- one He atom on free-standing monolayer 1H-MoS2 with a vacancy of one Mo and all its six S neighbours: RPBE-D3(0) on r2SCAN+rVV10 geometries (remark: r2SCAN+rVV10 missed its lab check on the few such cases measured; the empty opening is metastable; partly strain, at r2SCAN+rVV10's lattice constant) permeation transition-state energy relative to the gas phase 0.39 eV, through-plane migration barrier (physisorbed state → TS) 0.43 eV
- one H2O molecule on free-standing graphene with a six-atom hole (one ring): RPBE-D3(0) on r2SCAN+rVV10 geometries (remark: r2SCAN+rVV10 missed its lab check on the few such cases measured; one such state, which may not be the lowest) ΔE for dissociative chemisorption from the free gas -7.28 eV
- one O2 molecule on free-standing pristine monolayer InSe: r2SCAN+rVV10 (remark: r2SCAN+rVV10 missed its lab check on the few such cases measured; the gas bonds to the opening on its way, and may stay there; the molecule can also react with the sheet) permeation transition-state energy relative to the gas phase 2.77 eV, through-plane migration barrier (physisorbed state → TS) 2.86 eV
- one NH3 molecule on free-standing monolayer h-BN with a 16-atom hole (four rings, fused as in pyrene) whose 10 rim atoms each carry one H, the relaxed defect's two sides differ, and one is called the upper: HSE06-D3(BJ) on r2SCAN+rVV10 geometries (remark: r2SCAN+rVV10 missed its lab check on the few such cases measured; partly strain, at r2SCAN+rVV10's lattice constant; only a gas that has settled in a well meets a barrier) permeation transition-state energy relative to the gas phase -0.28 eV